## Ta4Pd3Pt3 (space group Cmmm)
DFT (LDA) results
N(E) within ~0.4 eV of E$_{F}$: 0.676 states/eV per atom

## monoclinic Sc$_{3}$Co$_{6}$ZnIn$_{2}$ (space group C2/m, #12)
AM05 results
N(E) within ~0.4 eV of E$_{F}$: 0.839 states/eV per atom

## Mg2PtRhCu4 (space group I4/mmm)
rMS-RPBEl results
N(E) within ~0.4 eV of E$_{F}$: 0.366 states/eV per atom

## La6Sb3Se2S (space group C2/m), +3% uniaxial strain along [010]
optB88-vdW results
N(E) within ~0.4 eV of E$_{F}$: 0.516 states/eV per atom
strain energy: 12.39 meV per atom
uniaxial stress (tension positive): 3.903 GPa

## monoclinic SnGeMnTe$_{4}$ (space group Cm, #8)
DFT-r2SCAN results
N(E) within ~0.4 eV of E$_{F}$: 0.360 states/eV per atom
spin polarization P close to the Fermi level: 11.10 %
frequency of the highest optical mode at Γ in the computed cell: 201.7 cm^-1
largest atomic spin magnetic moment: 4.236 μ_B
E$_{mix}$ (ref. Sn$_{2}$MnTe$_{4}$ and Ge$_{2}$MnTe$_{4}$, both C2/m): 0.854 meV per atom

## Si2GeP4 (space group Imma)
LDA (VWN) results
N(E) within ~0.4 eV of E$_{F}$: 0.412 states/eV per atom

## monoclinic Ba$_{4}$CuAu (space group P2/m, #10)
HSEsol+SOC results
N(E) within ~0.4 eV of E$_{F}$: 0.819 states/eV per atom

## cubic NbMo$_{2}$ (space group Fd-3m, #227)
r2SCAN+rVV10 results
N(E) within ~0.4 eV of E$_{F}$: 1.005 states/eV per atom

## trigonal Sn$_{3}$Bi$_{2}$Se$_{6}$ (space group P-31m, #162)
DFT-HSE06 results
N(E) within ~0.4 eV of E$_{F}$: 0.075 states/eV per atom
frequency of the highest optical mode at Γ in the computed cell: 155.5 cm^-1

## monoclinic Mo$_{2}$WRuCN (space group C2, #5)
DFT-PBEsol results
N(E) within ~0.4 eV of E$_{F}$: 0.643 states/eV per atom
frequency of the highest optical mode at Γ in the computed cell: 782.9 cm^-1
E$_{mix}$ (ref. Mo$_{3}$RuCN and W$_{3}$RuCN, both Imm2): 9.011 meV per atom

## monoclinic Ti$_{2}$Co$_{2}$NiAl (space group P2/m, #10)
SG4 results
N(E) within ~0.4 eV of E$_{F}$: 0.895 states/eV per atom

## monoclinic AuSn$_{2}$Sb (space group C2/m, #12)
vdW-DF3-opt2 results
N(E) within ~0.4 eV of E$_{F}$: 0.456 states/eV per atom